Computed values

gas-phase dissociative electron attachment e⁻ + GeMe3(StBu) → GeMe2(StBu)⁻ + CH3 by PBE0-D3(BJ)//ωB97X-D3(BJ) (remark: not checked against measurements) => thermochemical threshold at 0 K 1.49 eV